[DFT (r2SCAN)] In2BiSbO4 (P2/m): calculated E_gap = 0.00 eV
[hybrid DFT (HSE06)] B20 NiSi, Zn_Si center, 1-in-16 replacement (remark: doubtful: it includes the strain energy of another functional's geometry): energy of substitution = -0.93 eV